Simulation summary

According to PET-OMat-S (machine-learned potential), Al3Ir2Mn (space group P4/mmm) (remark: without LO-TO splitting) has a highest-frequency Γ mode without LO–TO splitting of 414 1/cm. At the PET-OMat-S (machine-learned potential) level, NaAgLiSb (space group P63mc) (+1% biaxial strain in the (0001) plane) (remark: without LO-TO splitting) shows a highest-frequency Γ mode without LO–TO splitting of 299 1/cm.